Crystal	Space group	System	Functional	Valence band maximum below the vacuum level [eV]
B4P3As	P3m1	(11-20) facet, 6.5 Å film	optPBE-vdW	5.77
RbMgCrBr6	-	(11-20) film, about 10 Å thick	hybrid DFT (HSE06)	7.39
CdNaAs	F-43m	(110) facet, 18.4 Å film	SCAN+rVV10	3.75
SnPdSe4	-	freestanding sheet	rev-vdW-DF2	5.69
MnCa2Br6	-	neutral Mn-on-Ca antisite in a sheet, 27-atom cell	DFT (r2SCAN)	6.87
Sn3Pb3SeTe5	P2/m	(110) facet, 7.7 Å film	MS2	4.84
P2S3	Pmn2_1	freestanding sheet, 4 layers	r2SCAN+D3(BJ)	6.24
PbF3	Fm-3m	(001) facet, 18.0 Å film	r2SCAN+rVV10+SOC	8.36
PtTe	P4_2/mmc	(101) facet, 13.6 Å film	HISS+SOC	5.38
AlB3As4	R3m	(11-20) facet, 8.7 Å film	DFT-PBEsol	4.95
TiP2O6F2	P-3m1	freestanding sheet, 1 layer	DFT (r2SCAN)	8.18
HgCsBrI2	P2_1/m	(010) facet, 13.4 Å film	DFT-PBEsol	6.03
TeSe2	R-3m	freestanding sheet, 1 layer	HISS	6.00
SnCu2Tl2Se4	Fmm2	(110) facet, 4.0 Å film	DFT-PBEsol	5.08
Zn2Cd3S5	Imm2	(100) facet, 7.9 Å film	DFT (r2SCAN)	6.26
KNO2	P21/c	(001) surface, 6.7 Å film	HSE12s	6.57